We ran hybrid DFT (HSE06) on GeMoO4 [I41md] and found that its calculated electronic band gap is 0.53 eV.